Computed values

Formula & Space group & Functional & Average volume per atom [Å^3/atom] \\
\hline
CaYS2 & P63/mmc & r2SCAN meta-GGA & 22.1 \\